When tetragonal Be2SnGeAs4 (space group #82) is calculated with r2SCAN meta-GGA, the net moment is 0.00 μB/atom.

When orthorhombic MgZn4Se5 (space group #36) is calculated with r2SCAN meta-GGA, the net moment is 0.00 μB/atom.

We ran r2SCAN meta-GGA on monoclinic ScTi4Se8 (space group #5) and found that its net moment is 0.00 μB/atom.

When cubic CoIn4 (space group #229) is calculated with r2SCAN+rVV10, the net moment is 0.25 μB/atom.

When tetragonal LuMgPb (space group #139) is calculated with r2SCAN meta-GGA, the net moment is 0.00 μB/atom.

We ran r2SCAN meta-GGA on epsilon-Bi2O3 (space group Pccn) and found that its net moment is 0.00 μB/atom.

We ran r2SCAN+U on pyrochlore Mn2In2O7 and found that its net moment is 0.55 μB/atom.

When PrPd2Sn4 (space group Cmcm) is calculated with r2SCAN+rVV10 (remark: 4f moments left out), the net moment is 0.00 μB/atom.